Calculated properties

Formula & Symmetry & Case & Theory & Remark & Result \\
\hline
AgGeRhS$_4$ & Imma & neutral Vac$_{Ge}$ defect, 28-atom cell, from the pure elements & AM05 & doubtful: it includes the strain energy of another functional's geometry & formation enthalpy 4.2 eV \\
Se$_2$TeZn$_3$ (10$\bar{1}$0) surface & P6$_3$mc & 10.6 Å film & LDA & - & electron affinity (EA) 4.0 eV \\
intermetallic Pt$_8$Pd (110) surface & I4/mmm & 17.6 Å film & r2SCAN & - & work function Φ 5.7 eV \\
radium telluride (RaTe) & - & film with its surfaces parallel to the (110) planes, about 13 Å thick, with Sr for the outermost Ra & PBEsol & - & IP 4.2 eV \\
magnesium lanthanum zinc silicide (MgLa$_2$Zn$_4$Si$_3$) & C222 & Al$_{Zn}$ defect (site 1 of 3), 1 in 12 & r2SCAN+SOC & - & electronic density of states near the Fermi level (within about 0.4 eV) 0.343 states/eV per atom \\
AlClS & - & neutral Cl$_{S}$ defect in a sheet, 36-atom cell & r2SCAN & - & calculated widest band gap in the vicinity of the Fermi level 3.732 eV; calculated gap between the highest occupied and lowest unoccupied levels 0.000 eV \\
Ba3HfSn2O9 & P-3m1 & Bi substituting for Sn, 16.7% Bi & PBEsol & doubtful & total spin moment per cell 0.481 μB; max. atomic spin moment m$_s$ 0.076 μB \\
Sc2Ga3AlN6 & C2/m & (100) surface, 9.1 Å film & r2SCAN & - & E$_{surf}$ 2.2 J/m^2 \\
manganese telluride (Mn$_2$Te$_3$) & P6$_3$/mcm & (10$\bar{1}$1) slab, 6.1 Å film & LDA & - & work function Φ 4.7 eV \\
cadmium mercury telluride (Cd$_2$Hg$_3$Te$_5$) & Imm2 & (100) slab, 6.9 Å film & BEEF-vdW & - & electron affinity (EA) 4.3 eV \\
Hf$_3$S$_2$Se$_6$Ta & P2/m & two-dimensional (2D) nanosheet, 2 layers & r2SCAN+SOC & - & work function Φ 5.0 eV \\
intermetallic MnFe$_2$CoPt$_2$ (110) surface & P4mm & 5.6 Å film & rMS-RPBEl & - & electronic density of states near the Fermi level (within about 0.2 eV) 0.922 states/eV per atom; spin polarization ratio near the Fermi energy -39.30 %; max. atomic spin moment m$_s$ 3.830 μB \\
intermetallic SrPtAl$_6$ & P4/mmm & - & r2SCAN+SOC & doubtful & electronic density of states near the Fermi level (within about 0.4 eV) 0.260 states/eV per atom \\
Heusler Co2MnGa & Fm-3m & Si substituting for Ga, 1 in 8 & r2SCAN & - & electronic density of states near the Fermi level (within about 0.4 eV) 0.688 states/eV per atom; spin polarization ratio near the Fermi energy 17.60 %; total spin moment per cell 35.24 μB; max. atomic spin moment m$_s$ 3.162 μB \\
intermetallic Ta$_2$RuAl$_3$ & P6$_3$/mmc & - & PBEsol & - & cell volume per atom 15 Å³ per atom \\
intermetallic Y$_5$Ga$_3$ & C2/m & neutral Vac$_{Y}$ defect (site 4 of 4), 32-atom cell & PBEsol & - & electronic density of states near the Fermi level (within about 0.4 eV) 1.035 states/eV per atom \\